| Compound | Space group | System | Theory | Result |
|---|---|---|---|---|
| BaMg6Zn4 | P-6m2 | (10-10) surface | RPBE | DFT (RPBE) adsorption energy for C* 3.18 eV |
| tetragonal Fe1 Mn1 Sn4(112) | I422 | - | r²SCAN | work function φ 4.25 eV |